{"compound": "gaseous IF", "system": "name: iodine monofluoride", "method": "G0W0@ωB97X-D3(BJ)//ωB97X-D3(BJ)", "binding energy of occupied level 1 (counted from the highest, with levels of like energy grouped) [eV]": 10.7, "binding energy of occupied level 2 (counted from the highest, with levels of like energy grouped) [eV]": 15.7, "binding energy of occupied level 3 (counted from the highest, with levels of like energy grouped) [eV]": 16.2}